Simulation summary

1. trilithium tantalate(100) [I$\bar{4}$3m]: DFT (r2SCAN) ionization potential 6.16 eV
2. FLaO$_{3}$Se(110) [P2$_{1}$/c]: DFT (r2SCAN) ionization potential 7.03 eV
3. bismuth orthosilicate(110) [I$\bar{4}$3d]: DFT (r2SCAN) ionization potential 6.50 eV
4. CS$_{6}$SiTl$_{4}$(100) [P$\bar{1}$]: r2SCAN+rVV10 ionization potential 5.05 eV
5. Br$_{24}$Li$_{6}$SbSn$_{8}$(100) [C2/c]: DFT (r2SCAN) ionization potential 5.58 eV
6. AlNaNi$_{2}$O$_{6}$(001) [P2/m], spin-restricted: r2SCAN+U+rVV10 ionization potential 6.84 eV
7. CoScTe(110) [F$\bar{4}$3m], spin-restricted: DFT (r2SCAN) ionization potential 3.56 eV
8. Li$_{5}$P$_{3}$Ti(010) [Imm2]: DFT (r2SCAN) ionization potential 4.39 eV
9. Ba$_{2}$GaO$_{6}$Ta(11$\bar{2}$0) [P$\bar{3}$m1]: DFT (r2SCAN) ionization potential 6.20 eV
10. K$_{2}$PdS$_{12}$Si$_{5}$(100) [P4/n]: DFT (r2SCAN) ionization potential 5.05 eV
11. indium mononitride(110) [F$\bar{4}$3m]: DFT (r2SCAN) ionization potential 5.27 eV
12. HNaO$_{9}$SSeSr$_{2}$(10$\bar{1}$2) [P3$_{1}$21]: DFT (r2SCAN) ionization potential 5.83 eV